Simulation summary

| Compound | Space group | System | Functional | Remark | PAW-sphere p spin population of the atom [electrons] |
|---|---|---|---|---|---|
| corundum (Al2O3) | - | Cr_Al center, charge -1, spin 2, about C1 symmetry, nucleus: O with 3 Al at 1.79 to 1.91 Å and 1 Cr at 2.04 Å, 2.04 Å from the atom with the most spin | HSE06 hybrid DFT | - | 0.024 |
| monoclinic HfO2 | - | Ti_Hf-N_i associate, charge 0, spin 1/2, about C1 symmetry, nucleus: O with 1 N at 1.32 Å, 1 Ti at 1.94 Å and 2 Hf at 2.54 to 2.81 Å, part of the defect, 1.32 Å from the atom with the most spin | HSE06 hybrid DFT | this charge is never the stable one | 0.299 |
| cubic Y2O3 | - | Al_Y-Ge_Y associate, charge 0, spin 1/2, on the Y site with 6 O at a mean 2.28 Å and the Y site with 6 O at a mean 2.28 Å, about C1 symmetry, nucleus: O with 1 Ge at 1.86 Å and 3 Y at 2.36 to 2.47 Å, 1.86 Å from the atom with the most spin | HSE06 hybrid DFT | this charge is never the stable one | 0.048 |
| 4H-SiC | - | Be_Si-O_i associate, 4H polytype, charge -1, spin 1/2, on the quasi-cubic site of Si, about Cs symmetry, nucleus: O with 1 C at 1.36 Å, 1 Si at 1.67 Å and 1 Be at 1.78 Å, part of the defect, 1.36 Å from the atom with the most spin | HSE06 hybrid DFT | - | 0.062 |
| wurtzite AlN | - | Y_Al-V_N associate, charge -1, spin 1, about Cs symmetry, nucleus: N with 4 Al at 1.88 to 1.91 Å, 4.2 Å from the atom with the most spin, mean of 2 alike | HSE06 hybrid DFT | the ground state is unsure | 0.018 |
| monoclinic Ga2O3 | - | V_O-V_O associate, charge +1, spin 1/2, on the O site with 3 Ga at a mean 1.91 Å and the O site with 3 Ga at a mean 1.87 Å, about C1 symmetry, nucleus: O with 3 Ga at 1.85 to 1.95 Å, 1.9 Å from the atom with the most spin | HSE06 hybrid DFT | this charge is never the stable one | 0.027 |
| wurtzite GaN | - | K_Ga center, charge 0, spin 1, about Cs symmetry, nucleus: N with 3 Ga at 1.94 to 1.96 Å and 1 K at 2.35 Å, with the most spin, mean of 2 alike | HSE06 hybrid DFT | - | 0.549 |
| zircon-type ZrSiO4 | - | Y_Zr-Y_Zr associate, charge -1, spin 1/2, about Cs symmetry, nucleus: O with 1 Si at 1.68 Å and 2 Y at 2.34 to 2.47 Å, with the most spin | HSE06 hybrid DFT | - | 0.626 |
| α-quartz SiO2 | - | Ga_Si-Zr_Si associate, charge 0, spin 1/2, about C1 symmetry, nucleus: O with 1 Ga at 1.93 Å and 1 Zr at 2.05 Å, with the most spin | HSE06 hybrid DFT | HSE06, which gave the structure, may spread the hole too far | 0.637 |
| wurtzite ZnO | P63mc | Cu on Zn's site next to Mg on Zn's site, charge +1, spin 1, about C1 symmetry, nucleus: O with 1 Cu at 1.89 Å and 3 Zn at 2.03 to 2.04 Å, 1.89 Å from the atom with the most spin | HSE06 hybrid DFT | - | 0.234 |
| sinoite (Si2N2O) | - | P_Si-P_Si associate, charge +1, spin 1/2, about C1 symmetry, nucleus: N with 1 P at 1.66 Å and 2 Si at 1.75 to 1.76 Å, 4.69 Å from the atom with the most spin | HSE06 hybrid DFT | this charge is never the stable one | 0.015 |
| cubic MgO | Fm-3m, no. 225 | F_O-V_Mg associate, charge +2, spin 3/2, about C2v symmetry, nucleus: O with 5 Mg at 2.14 to 2.25 Å, with the most spin, mean of 2 alike | HSE06 hybrid DFT | HSE06, which gave the structure, may spread the hole too far | 0.615 |